| Compound | Case | Functional | Remark | Result |
|---|---|---|---|---|
| tBuOH adsorbed on Ir(111), with a quarter layer of O in fcc hollows (2×2) | molecularly adsorbed at 0.98 per nm² | rev-vdW-DF2 | - | length of the shortest adsorbate-to-surface O-Ir bond 2.25 Å |
| atomic nitrogen adsorbed as a layer on Si-terminated Mo5Si3(110) | 1.01 nm² of surface per periodic cell | optB88-vdW//rev-vdW-DF2 | not checked against measurements; lies above a mixture of thinner and denser layers in rev-vdW-DF2 | E_f per adsorbate at 4.0 nm⁻² (average, referenced to N2(g)) -0.76 eV; E_f per adsorbate at 6.0 nm⁻² (average, referenced to N2(g)) -0.64 eV; E_f per adsorbate at 8.0 nm⁻² (average, referenced to N2(g)) -0.58 eV |